Relaxed structures from a DFT study of a Si vacancy near the interface of Hf0.5Zr0.5O2/SiO2 on Si(001)

They can include metastable forms and reference structures, such as a clean host or a free molecule. Learned potentials proposed many of the starting structures, and made any amorphous part.

A periodic cell (H8Hf34O260Si243Zr32, charge -1, net moment 1 μB), relaxed in HSE06:
577
Lattice="10.8885 10.8885 0 -10.8885 10.8885 0 1.0861 -0.355 38.0228" pbc="T T T"
O 2.849 13.598 0.149
O -2.573 8.094 0.207
O -8.044 13.597 0.153
O -2.573 18.986 0.211
Si -1.433 9.249 0.276
Si -6.868 14.721 0.302
Si 4.025 14.721 0.297
Si -1.431 20.14 0.276
Si 1.587 1.709 0.424
Si 1.999 7.037 0.386
Si -6.788 9.374 0.444
Si 4.099 9.373 0.44
Si 1.592 12.599 0.424
Si 2.002 17.927 0.385
Si -3.69 6.955 0.504
Si -3.688 17.846 0.508
Si -1.72 3.554 0.623
Si -3.392 12.668 0.593
Si 7.498 12.667 0.585
Si -1.72 14.443 0.632
Si 0.234 8.129 1.557
Si -8.071 10.925 1.632
Si 2.821 10.926 1.63
Si 0.236 19.019 1.555
Si 3.011 5.442 1.73
Si -2.418 10.883 1.726
Si 8.469 10.887 1.724
Si 5.662 13.649 1.666
Si -5.23 13.65 1.673
Si 3.018 16.33 1.726
Si -2.587 5.366 1.806
Si -5.26 8.17 1.756
Si 5.627 8.175 1.756
Si -2.587 16.258 1.813
Si 0.09 2.741 1.859
Si 0.097 13.629 1.861
Si -1.114 6.773 3.002
Si -9.373 9.517 3.008
Si 1.518 9.517 3.005
Si -6.633 12.249 2.991
Si 4.262 12.251 2.987
Si -1.11 17.667 3.005
Si 1.541 4.138 3.077
Si -6.554 6.778 3.135
Si 4.329 6.783 3.134
Si -3.865 9.548 3.058
Si 7.022 9.555 3.057
Si 1.552 15.027 3.075
Si -1.12 1.276 3.2
Si -3.974 4.088 3.16
Si -1.112 12.16 3.197
Si -3.976 14.98 3.167
Si -2.558 2.691 4.445
Si 0.191 5.466 4.449
Si -2.495 8.139 4.378
Si -7.988 8.168 4.389
Si 2.898 8.174 4.392
Si -5.274 10.892 4.389
Si 5.617 10.9 4.393
Si -7.979 13.609 4.386
Si -2.55 13.576 4.438
Si 2.921 13.609 4.386
Si 0.203 16.358 4.444
Si -2.495 19.037 4.377
Si -5.253 5.44 4.542
Si -10.65 10.819 4.501
Si 0.247 10.815 4.502
Si -5.261 16.339 4.542
Si -1.182 4.073 5.788
Si 4.233 4.063 5.804
Si -3.844 6.809 5.812
Si 1.547 6.825 5.779
Si -6.619 9.519 5.765
Si -1.163 9.472 5.797
Si 4.271 9.529 5.766
Si -9.304 12.241 5.794
Si -3.921 12.23 5.776
Si 1.598 12.239 5.79
Si 6.964 12.237 5.792
Si 4.245 14.947 5.812
Si -1.167 14.961 5.772
Si -3.846 17.709 5.806
Si 1.557 17.713 5.785
Si -1.169 20.371 5.803
Si 0.189 2.709 7.141
Si 2.885 5.454 7.131
Si -5.246 8.161 7.139
Si 5.646 8.179 7.138
Si -2.541 10.858 7.105
Si 8.344 10.87 7.123
Si -5.268 13.596 7.131
Si 0.205 13.596 7.126
Si 2.903 16.339 7.137
Si -2.517 5.431 7.191
Si 0.192 8.135 7.173
Si -7.957 10.883 7.159
Si 2.937 10.887 7.173
Si 5.616 13.592 7.164
Si -2.511 16.319 7.158
Si 0.193 19.029 7.165
Si 1.54 4.096 8.489
Si -6.617 6.792 8.504
Si 4.271 6.795 8.475
Si -9.337 9.51 8.505
Si -3.88 9.518 8.491
Si 1.557 9.504 8.507
Si 7.009 9.53 8.511
Si -6.594 12.244 8.511
Si -1.186 12.226 8.454
Si 9.696 12.23 8.491
Si -3.907 14.95 8.481
Si 1.554 14.982 8.483
Si 6.967 14.954 8.525
Si -1.158 17.678 8.529
Si -1.155 6.792 8.559
Si 4.291 12.241 8.556
Si 2.941 2.766 9.822
Si 5.616 5.429 9.827
Si 0.141 10.843 9.818
Si 11.04 10.845 9.844
Si -5.211 10.886 9.846
Si -2.554 13.565 9.821
Si 0.211 5.428 9.905
Si -7.961 8.165 9.875
Si -2.544 8.167 9.89
Si 2.944 8.159 9.867
Si 8.35 8.152 9.875
Si 5.674 10.878 9.902
Si 2.915 13.647 9.863
Si 8.327 13.58 9.871
Si 0.202 16.31 9.864
Si 5.6 16.311 9.895
Si 1.559 1.362 11.069
Si 1.515 12.23 11.087
Si -1.225 14.963 11.143
Si -1.212 4.07 11.204
Si 4.334 4.056 11.243
Si -3.928 6.799 11.225
Si 1.601 6.799 11.247
Si 6.985 6.757 11.184
Si -6.55 9.529 11.197
Si 4.345 9.484 11.242
Si -3.902 12.24 11.245
Si 1.547 17.693 11.224
Si -1.209 9.542 11.276
Si 9.687 9.506 11.274
Si 7.002 12.234 11.307
Si 4.248 14.979 11.32
Si 0.179 2.645 12.432
Si 2.931 10.94 12.412
Si -7.909 10.989 12.415
Si 0.093 13.509 12.412
Si -2.662 16.2 12.512
Si -2.571 5.446 12.574
Si 3.014 5.472 12.602
Si 5.713 8.108 12.643
Si -5.234 8.165 12.633
Si 0.202 8.166 12.569
Si -5.076 13.723 12.62
Si 0.176 19.016 12.607
Si 8.326 10.84 12.702
Si -2.601 10.877 12.687
Si 5.635 13.599 12.68
Si 2.864 16.383 12.665
Si 1.543 4.036 13.701
Si -9.233 9.591 13.726
Si 1.359 14.917 13.743
Si 1.608 9.606 13.77
Si -1.177 6.809 13.919
Si 4.21 12.196 13.945
Si 9.795 12.203 13.926
Si -6.535 12.279 13.866
Si -1.285 17.619 13.859
Si -1.325 12.386 13.959
Si 6.992 14.995 14.03
Si 4.411 6.739 14.084
Si -3.905 9.481 14.133
Si 7.003 9.468 14.147
Si 4.216 17.802 14.055
Si 2.668 2.525 15.048
Si 0.042 5.177 15.043
Si -0.416 15.8 15
Si 2.531 13.426 15.07
Si 0.591 0.191 15.154
Si -2.162 2.961 15.179
Si 3.284 8.689 15.195
Si -7.61 8.799 15.205
Si -5.803 10.443 15.189
Si 5.065 10.368 15.205
Si 0.431 11.138 15.166
Si -2.37 14.299 15.167
O -3.79 15.195 15.216
Si -5.05 5.768 15.308
Si 6.103 5.596 15.454
Si -2.664 7.849 15.454
Si 8.26 7.852 15.466
O 1.623 1.383 15.572
O 1.477 12.306 15.622
O -1.051 4.083 15.654
O -3.843 6.768 15.758
O 7.056 6.837 15.869
H 0.813 5.807 16.137
H 0.238 16.196 16.257
O 3.065 3.338 16.407
O 2.998 14.237 16.405
O 8.197 13.084 16.526
O -2.562 13.39 16.537
O 0.28 10.264 16.56
H -5.513 10.85 16.596
H 5.336 10.77 16.617
O 0.353 21.181 16.579
O 2.482 8.658 16.667
O 5.126 16.292 16.73
O 2.513 19.569 16.689
O 5.212 5.329 16.787
O -1.907 19.014 16.936
O -1.995 8.097 16.951
Si 1.279 9.382 17.504
Si 1.324 20.291 17.54
Si 2.602 3.406 17.949
O 6.526 14.471 17.913
O -0.852 5.941 18.007
Si 7.897 13.624 18.015
Si 2.605 14.291 17.967
O 1.09 4.026 18.082
Si -2.927 13.689 18.076
Si 5.345 15.546 18.131
O -0.81 16.882 18.111
Si -1.1 7.533 18.188
O 0.336 8.269 18.206
O -4.371 14.417 18.155
O 1.121 14.946 18.176
Si -5.547 15.521 18.22
Si -1.07 18.473 18.222
O 0.368 19.206 18.261
O -1.628 3.491 18.503
Si -0.366 4.527 18.642
O -8.232 12.817 18.573
O 2.652 12.802 18.565
O -1.589 14.458 18.625
O 3.873 15.07 18.637
O 3.833 4.207 18.666
O -8.87 10.287 18.706
O 1.966 10.275 18.672
Si -0.314 15.478 18.753
O -3.22 12.354 18.919
O 7.491 12.427 18.998
O -4.942 5.589 19.315
O 5.907 5.627 19.37
Si -8.811 11.675 19.531
Si 2.055 11.656 19.509
O -1.848 7.785 19.639
O -1.866 18.733 19.648
O 0.566 1.263 19.911
O 0.549 12.145 19.898
O -4.211 10.128 19.985
O 6.66 10.126 20.008
O -0.153 4.765 20.222
Si -3.321 11.472 20.26
Si 7.538 11.477 20.287
O -0.084 15.722 20.323
O 9.125 11.165 20.5
O -1.758 11.129 20.578
Si -4.504 5.229 20.832
O -7.943 11.531 20.882
O 2.923 11.505 20.863
Si -4.505 16.129 20.868
Si -0.488 1.048 21.087
O -3.056 4.593 21.121
Si -0.476 11.931 21.099
O -3.055 15.487 21.136
Si -1.667 8.027 21.234
Si -1.681 18.933 21.249
Hf -4.869 8.836 21.3
Hf 6.009 8.837 21.328
O -4.521 6.704 21.526
O -5.588 15.086 21.512
O 5.294 15.086 21.481
O 6.375 6.712 21.568
O -0.497 8.979 21.636
O -3.839 12.179 21.614
O -0.501 19.873 21.642
O 3.278 5.8 21.731
O 7.072 12.147 21.672
O 3.279 16.692 21.718
Zr -1.149 4.502 21.833
O -0.84 2.438 21.919
O -0.822 13.326 21.923
Zr -1.159 15.393 21.872
O -6.71 8.278 21.952
O 4.168 8.274 21.953
O -3.018 8.601 22.038
O -1.543 6.624 22.094
O 7.866 8.623 22.066
O -1.561 17.525 22.102
O 2.857 3.197 22.218
O 1.577 7.728 22.206
O 2.862 14.079 22.197
Si 3.902 15.294 22.237
O 1.583 18.625 22.198
Si 3.905 4.406 22.257
O 0.174 0.316 22.377
Si 3.042 7.224 22.435
O 0.212 11.208 22.379
Si 3.046 18.115 22.427
O -5.415 10.282 22.6
O 5.446 10.286 22.623
Hf -7.754 11.977 22.791
Hf 3.131 11.971 22.768
O 0.406 4.825 23.19
Zr 0.716 9.262 23.167
O 0.407 15.717 23.216
Zr 0.718 20.153 23.166
O -8.272 10.011 23.309
O 2.614 10.012 23.317
Zr -3.292 6.667 23.359
Zr -3.289 17.572 23.387
Hf -4.289 11.796 23.522
Hf 6.59 11.779 23.562
O -5.998 12.839 23.588
O 4.878 12.828 23.602
O 1.598 1.862 23.77
O 1.615 12.754 23.777
O 3.857 4.625 23.913
O -4.41 5.049 23.872
O 3.856 15.513 23.896
O -4.405 15.945 23.887
Hf -0.442 1.586 23.979
O -2.023 4.909 23.976
Hf -0.428 12.476 23.983
O -2.46 12.908 24.02
O 8.42 12.902 24.041
O -2.018 15.807 23.987
O 3.359 7.238 24.105
O -4.99 7.639 24.112
O 5.891 7.645 24.13
O 3.365 18.124 24.097
Hf 1.855 3.866 24.228
Zr -6.418 9.236 24.158
Zr 4.457 9.238 24.182
Hf 1.863 14.757 24.235
O 0.595 7.866 24.726
O 0.605 18.752 24.724
Zr -0.452 6.059 24.78
O -2.155 7.475 24.831
O -0.244 10.673 24.793
O 10.644 10.672 24.795
Zr -0.445 16.951 24.8
O -4.632 10.212 24.919
O 6.256 10.197 24.942
O -2.145 18.374 24.854
Hf 5.053 16.843 25.041
Hf 5.052 5.957 25.054
O -7.167 11.249 25.129
Zr -3.367 14.54 25.077
Zr 7.52 14.54 25.072
O 3.726 11.231 25.152
O 0.121 3.098 25.311
O 0.125 13.982 25.317
O 1.393 5.512 25.505
O -4.304 12.618 25.54
O 1.402 16.402 25.519
O 6.578 12.612 25.561
Zr -6.341 13.113 25.755
Zr 4.542 13.107 25.765
O 2.717 3.041 25.951
O 2.717 13.933 25.96
O -5.29 14.941 25.995
O 5.595 14.94 25.985
Hf 2.16 7.346 26.075
O -7.168 8.806 26.072
O 3.714 8.794 26.093
Hf 2.173 18.24 26.071
O -4.173 6.297 26.382
O 6.716 6.299 26.392
O 3.767 6.068 26.578
O -2.249 9.776 26.577
O 8.64 9.78 26.595
O 3.778 16.961 26.573
O -1.092 6.026 26.658
O -1.089 16.91 26.674
Hf -2.572 7.603 26.837
Hf -0.34 10.467 26.842
Hf 10.552 10.47 26.841
Zr -4.041 10.667 26.79
Zr 6.845 10.665 26.812
O 1.478 0.805 26.926
Hf 8.316 7.606 26.856
O 1.283 9.147 26.942
O 1.477 11.691 26.931
O 1.286 20.037 26.937
O -2.892 3.774 26.973
Zr -7.847 10.5 26.969
Zr 3.039 10.494 26.984
O -2.89 14.661 26.976
O -0.935 1.494 27.125
O -0.938 12.379 27.123
Hf 0.94 2.743 27.212
Hf 0.94 13.629 27.22
O -6.163 11.816 27.393
O 4.723 11.817 27.408
O -4.356 8.842 27.619
O 6.537 8.833 27.631
Zr -4.38 4.95 27.951
Zr -4.38 15.835 27.958
O 1.906 6.899 28.116
O -0.916 7.94 28.106
O 1.922 17.797 28.115
O -0.915 18.826 28.118
O -3.608 12.056 28.221
O 7.284 12.058 28.233
O -0.489 3.946 28.264
O -0.491 14.829 28.271
O 2.253 3.787 28.392
O 2.251 14.679 28.397
Hf -2.004 13.415 28.459
Hf 8.886 13.421 28.459
O -5.969 14.582 28.528
O 4.92 14.584 28.521
Zr 3.365 5.495 28.566
O -2.854 6.195 28.606
Zr 3.369 16.385 28.565
O -2.855 17.08 28.617
Hf -0.923 5.886 28.82
Hf -0.924 16.769 28.831
O -5.672 6.432 28.915
O 5.213 6.428 28.919
O -0.265 10.351 28.932
O 10.629 10.351 28.931
O -8.103 9.729 28.954
O 2.778 9.724 28.969
Zr 0.827 8.533 29.059
Zr 0.833 19.42 29.056
Zr -5.275 12.794 29.262
Zr 5.614 12.801 29.263
O 0.919 1.888 29.438
O 0.92 12.774 29.44
Hf -5.104 8.363 29.455
Hf 5.784 8.355 29.464
O -3.585 14.367 29.482
O 7.303 14.371 29.481
O -5.472 10.493 29.706
O 5.417 10.486 29.705
O -7.145 12.41 29.957
O 3.746 12.411 29.963
O 0.186 6.949 30.195
O 0.197 17.835 30.196
Hf 2.363 2.979 30.279
O -1.631 12.772 30.343
O 9.26 12.775 30.341
Hf 2.363 13.867 30.282
O 2.905 5.109 30.449
O 2.914 15.997 30.449
O -3.503 8.232 30.456
O 7.387 8.224 30.46
Hf -7.264 10.384 30.593
Hf 3.63 10.384 30.6
Zr 0.001 11.39 30.661
Zr 10.891 11.391 30.657
O -1.333 4.67 30.826
O -1.333 15.56 30.831
O -6.452 8.502 30.974
O 4.438 8.5 30.983
O 0.886 9.373 30.973
O 0.899 20.262 30.969
O -5.038 13.407 31.33
O 5.85 13.41 31.329
Zr -2.964 14.148 31.489
Zr 7.925 14.149 31.487
O 1.976 0.865 31.676
O 1.064 3.698 31.733
O 1.974 11.752 31.678
O 1.064 14.59 31.732
Si -0.3 4.509 32.045
Si -3.165 8.43 32.02
Si 7.727 8.427 32.022
O 3.51 3.389 32.144
O 3.508 14.276 32.147
Si -0.299 15.401 32.05
O -3.8 4.957 32.17
Hf 0.279 7.874 32.23
O -3.801 15.843 32.173
Hf 0.285 18.765 32.228
O 2.41 7.225 32.34
O -1.708 7.869 32.276
O 2.413 18.115 32.338
O -1.702 18.758 32.274
O -3.407 9.976 32.395
O 7.483 9.975 32.392
O -0.999 11.023 32.374
O 9.891 11.02 32.369
Zr 2.522 5.195 32.553
Si -6.053 13.5 32.602
Si 4.834 13.499 32.601
Zr 2.524 16.085 32.553
O 0.352 5.825 32.7
O -3.072 12.615 32.717
O 7.817 12.613 32.712
O 0.354 16.716 32.704
O -4.364 7.618 32.849
O -7.662 9.854 32.772
O 3.224 9.853 32.775
O 6.531 7.617 32.855
O 4.756 5.978 33.046
Hf -6.814 7.971 33.036
Hf 4.071 7.969 33.042
Si -2.471 11.156 33.017
Si 8.419 11.155 33.012
O -6.619 12.018 32.972
O 4.269 12.016 32.97
O 4.754 16.866 33.041
Si -8.129 11.376 33.07
Si 2.758 11.375 33.072
O -1.098 3.605 33.164
Si -4.49 5.969 33.188
Si 6.4 5.968 33.192
O -1.096 14.494 33.169
O -5.46 14.212 33.941
O 5.431 14.211 33.939
O 0.298 8.724 34.021
O 0.301 19.613 34.02
O 1.932 0.79 34.386
O 1.932 11.679 34.388
O 2.453 5.239 34.504
O 2.456 16.129 34.504
O -3.686 5.857 34.598
O -2.628 10.971 34.636
O 8.262 10.97 34.631
O -3.683 16.742 34.602
Si -0.889 3.443 34.824
Si -0.887 14.333 34.828
O 3.428 7.648 34.901
O 3.433 18.538 34.896
O 0.633 2.885 35.17
O 0.635 13.775 35.174
O -1.618 7.463 35.338
O -2.08 13.398 35.342
O 8.806 13.397 35.338
O -1.614 18.351 35.338
O 3.489 2.534 35.42
O -1.249 4.912 35.38
O 3.491 13.422 35.419
O -1.245 15.8 35.385
Si 1.963 1.947 35.534
Si 2.46 6.489 35.532
Si -0.129 8.147 35.457
Si 1.964 12.836 35.535
Si -5.776 13.687 35.47
Si 5.114 13.686 35.467
Si 2.465 17.38 35.531
Si -0.126 19.037 35.456
Si -2.393 6.064 35.572
Si 7.82 12.142 35.65
O -4.679 12.473 35.603
O 6.21 12.47 35.599
Si -2.39 16.952 35.575
Si -3.069 12.144 35.655
O 0.951 7.002 35.813
O 0.956 17.895 35.814
O -0.084 9.22 36.703
O -5.458 14.682 36.72
O 5.435 14.682 36.716
O -0.084 20.109 36.702
O 1.876 1.247 36.989
O 2.879 5.912 36.989
O 1.879 12.135 36.99
O 2.884 16.803 36.988
O -3.021 5.997 37.064
O 8.155 11.685 37.148
O -3.019 16.887 37.067
H 5.829 9.588 37.248
O -2.735 11.69 37.154
H -0.162 3.616 37.311
H -5.055 9.593 37.256
H -0.166 14.503 37.317
O -6.788 7.892 37.987
O 4.098 7.89 37.989
